| crystal | space group | theory | shear modulus of elasticity [GPa] | Young modulus [GPa] |
|---|---|---|---|---|
| Sn4TeSe3 | Pm | r2SCAN+rVV10 | 19 | 47 |
| MoYO3 | Pnma | r2SCAN | 72 | 191 |